Computed values

| crystal | case | functional | remark | result |
|---|---|---|---|---|
| OH-terminated a-SiO<sub>2</sub>, 4.1 OH/nm² | etch step (*O)SiF3 + HF(g) → *OH + SiF4(g) (HF breaking the last Si-O back bond; once the site has reacted with 2 HF), initial bond lengths at one Si site: Si–F 1.57, 1.57, 1.57 Å, Si–O 1.59 Å, cell area 1.45 nm² | ωB97M-V//r2SCAN+rVV10 with a CCSD(T) cluster correction | not checked against measurements; a better way to the gas may need less; one patch of a glass that a learned potential made; one site of one small amorphous model; the surface is metastable, as it has a lower form | energy of the desorbed gaseous product relative to its adsorbed state 0.36 eV |
| β-phase Si<sub>3</sub>N<sub>4</sub> (0001) surface functionalized with OH at 6.0 groups/nm² and NH at 6.0 groups/nm² | etch step (*N)2(*NH)SiF + HF(g) + NH3(g) → (*N)(*NH)SiF2 + *NH + NH3(g) (HF breaking the Si-N back bond (to *N), with NH3 as the proton's relay), computational cell spanning 1.50 nm² in the surface plane | rev-vdW-DF2//r2SCAN+rVV10 | not checked against measurements; a better way to the gas may need less; the surface is metastable, as it has a lower form | energy required to desorb the volatile reaction product 0.44 eV |
| Cl-passivated Ge(110) | reaction GeH4(g) + Cl* → H* + GeH3Cl(g) (exchange with a surface group; the two bonds swap partners) at a surface Ge atom, cell cross-section 1.36 nm² parallel to the surface | RPBE//r2SCAN+rVV10 | not checked against measurements; includes a rearrangement after desorption; includes the strain of a crowded layer | energy needed to release the adsorbed product into the gas phase -2.37 eV |
| NH<sub>2</sub>/H-terminated Si(100)-(2×1) (one of each per dimer, all NH<sub>2</sub> on one side of the row) | etch step (*Si)2(*SiH)Si(NH2) + HF(g) + H2O(g) → (*Si)(*SiH)SiF(NH2) + *SiH + H2O(g) (HF breaking the Si-Si back bond, with H2O as the proton's relay), computational cell spanning 1.18 nm² in the surface plane | RPBE//r2SCAN+rVV10 | not checked against measurements; a better way to the gas may need less | energy required to desorb the volatile reaction product -0.03 eV |
| Si0.5Ge0.5(100)-(2×1), with one Cl on each dimer atom | etch step (*Ge)SiCl3 + *Ge-Cl → *Ge-*Ge + SiCl4(g), where the two that stay were already bonded before the step (SiCl4 leaving, with a neighbour's Cl; once the site has reacted with 2 HCl), at the Si that starts bonded to Cl at 2.03, Cl at 2.03, Cl at 2.04 and Ge at 2.43 Å, whose 2.43 Å bond breaks, 1.22 nm² cell | r2SCAN+rVV10 | this method missed its lab check on desorption; a better way to the gas may need less; includes the strain of a crowded layer; may include the relief of strain in an etched pit; one random arrangement of the alloy | energy required to desorb the volatile reaction product 0.51 eV |
| hydroxylated m-HfO<sub>2</sub>(-111) with 2.3 terminal and 2.3 bridging OH groups per nm² | reaction O-Hf(C5H5)(NMe2)2* + H2O → O-Hf(C5H5)(NMe2)(OH)* + HNMe2 (co-reactant's ligand exchange; following O-H* + HfCp(NMe2)3 → O-Hf(C5H5)(NMe2)2* + HNMe2; the grafted Hf is bonded to two O of the surface), cell cross-section 1.31 nm² parallel to the surface | RPBE//r2SCAN+rVV10 | not checked against measurements; includes a rearrangement after desorption | energy needed to release the adsorbed product into the gas phase -2.16 eV |
| hydroxylated α-Al<sub>2</sub>O<sub>3</sub> substrate, (0001) face, bridging OH site density 15.3 nm⁻² | reaction O-H* + Ta(NMe2)5 → O-Ta(NMe2)4* + HNMe2 (first ligand exchange), cell cross-section 1.37 nm² parallel to the surface | HSE06-D3(BJ)//r2SCAN+rVV10 | not checked against measurements; includes a rearrangement after desorption; other bonds change too | energy needed to release the adsorbed product into the gas phase -0.65 eV |
| hydroxylated tetragonal SrTiO3(001), SrO-ended, with 3.3 OH that bridge two Sr and 3.3 lattice OH per nm² | etch step *Sr + *OH + HF(g) → *Sr-F + H2O(g) (HF turning OH into H2O, with its F going to Sr), simulation cell with a 1.21 nm² cross-section parallel to the surface | HSE06-D3(BJ)//r2SCAN+rVV10 | not checked against measurements; a better way to the gas may need less; the surface is metastable, as it has a lower form | energy of the desorbed gaseous product relative to its adsorbed state 1.33 eV |
| 4H-SiC(0001), with one OH on each top Si atom | reaction O-H* + Hf(NMe2)4 → O-Hf(NMe2)3* + HNMe2 (first ligand exchange), cell cross-section 0.98 nm² parallel to the surface | rev-vdW-DF2//r2SCAN+rVV10 | not checked against measurements; includes a rearrangement after desorption; on the hexagonally stacked one of this polytype's two terraces; other bonds change too | energy needed to release the adsorbed product into the gas phase -0.55 eV |
| hydroxylated hexagonal La2O3(0001), with 10.0 OH per nm² | etch step *La + *OH + HBr(g) → *La-Br + H2O(g) (HBr turning OH into H2O), simulation cell with a 1.20 nm² cross-section parallel to the surface | rev-vdW-DF2//r2SCAN+rVV10 | not checked against measurements; a better way to the gas may need less; the surface has many forms, and lower ones may exist; the surface is metastable, as it has a lower form | energy of the desorbed gaseous product relative to its adsorbed state 0.31 eV |
| hydroxylated β-Ga2O3(010), with 5.8 terminal OH and 5.8 bridging OH per nm² | etch step *Ga + *OH + HF(g) → *Ga-F + H2O(g) (HF turning OH into H2O), computational cell spanning 1.37 nm² in the surface plane | r2SCAN+rVV10 | not checked against measurements; a better way to the gas may need less | energy required to desorb the volatile reaction product 1.21 eV |
| Ru(0001) + 4.0 Cl nm⁻² (terrace) | etch step *RuO + *Cl → RuOCl(g) (the Ru is an adatom, and takes Cl from the terrace), simulation cell with a 1.01 nm² cross-section parallel to the surface | r2SCAN+rVV10 | not checked against measurements; a structure isn't fully relaxed; the open-shell product is less sure; the product is barely a minimum | energy of the desorbed gaseous product relative to its adsorbed state 4.75 eV |
| Mo(110) + 3.6 Cl nm⁻² (terrace) | etch step *MoCl3 + *Cl → MoCl4(g) (the Mo is an adatom, and takes Cl from the terrace), simulation cell with a 1.12 nm² cross-section parallel to the surface | r2SCAN+rVV10 | not checked against measurements; a structure isn't fully relaxed; the open-shell product is less sure | energy of the desorbed gaseous product relative to its adsorbed state 5.67 eV |
| Nb(110) + 3.3 F nm⁻² (terrace) | etch step *NbF3 + *F → NbF4(g) (the Nb is an adatom, and takes F from the terrace), simulation cell with a 1.23 nm² cross-section parallel to the surface | rev-vdW-DF2//r2SCAN+rVV10 | not checked against measurements; the open-shell product is less sure | energy to desorb the gaseous product from its lowest-energy adsorbed form found 3.39 eV |
| Pt(111) + 0.9 O nm⁻² (terrace) | etch step *Pt + *O → PtO(g) (the Pt is an adatom, and takes O from the terrace), simulation cell with a 1.07 nm² cross-section parallel to the surface | r2SCAN+rVV10 | not checked against measurements; its electronic state is in doubt; the open-shell product is less sure; the product is barely a minimum | energy of the desorbed gaseous product relative to its adsorbed state 3.41 eV |
| (10-10) surface of AlN with one NH<sub>2</sub> group on each outermost aluminum atom and one hydrogen atom on each outermost nitrogen atom | reaction N-H* + GaMe3 → N-GaMe2* + CH4 (first ligand exchange), calculated in a cell of 0.93 square nanometers | RPBE//r2SCAN+rVV10 | not checked against measurements; includes a rearrangement after desorption | energy change on desorption of the product molecule (adsorbed → gas) -0.28 eV |
| GaN(0001), with three Cl for every four top Ga atoms | etch step *GaCl2 + *N + HF(g) + HF(g) → *GaCl2-F + *N-H + HF(g) (HF splitting its H-F bond over GaCl2 and N, with a second HF as the proton's relay), 1.05 nm² cell | RPBE//r2SCAN+rVV10 | not checked against measurements; a better way to the gas may need less; other bonds change too; the polar slab has an unscreened field; the product isn't quite the equation's | energy of the desorbed gaseous product relative to its adsorbed state -0.38 eV |
| hydroxylated anatase TiO<sub>2</sub>(001) surface with 4.7 terminal OH per square nanometre | etch step *Ti + *OH + HBr(g) → *Ti-Br + H2O(g) (HBr turning OH into H2O), simulation cell with a 1.28 nm² cross-section parallel to the surface | HSE06-D3(BJ)//r2SCAN+rVV10 | not checked against measurements; a better way to the gas may need less | energy of the desorbed gaseous product relative to its adsorbed state 1.88 eV |
| GaAs(110), with one OH on each top Ga and one H on each top As | etch step *Ga + *AsH2 + HCl(g) → *Ga-Cl + AsH3(g) (HCl turning AsH2 into AsH3; once the site has reacted with 1 HCl), simulation cell with a 1.35 nm² cross-section parallel to the surface | RPBE//r2SCAN+rVV10 | not checked against measurements; a better way to the gas may need less; a surface atom is also pulled from its site; the surface is metastable, as it has a lower form | energy of the desorbed gaseous product relative to its adsorbed state -0.77 eV |